Simulation summary

r²SCAN predicts that a Zn atom (bonded to 4 O and 1 H; to 5 O without the defect; 1.75 Å from the defect) at interstitial H (charge -1; as H on metal; nearest metals Zn at 1.6 Å, Zn at 1.8 Å, Ga at 2.6 Å, Zn at 2.7 Å and In at 3.2 Å) in am-InGaZnO4 (remark: not checked against measurements; a learned potential made the glass; usually not the lowest form at this charge; without the cell's charged background, about 0.2 eV higher per unit of positive charge; with the core hole its sign may differ) has a Zn 1s XPS binding energy shift (initial-state approximation) referenced to the mean of all Zn sites in the defect-free film of 0.04 eV and a defect-induced initial-state shift in the Zn 1s binding energy of the same atom of -0.05 eV.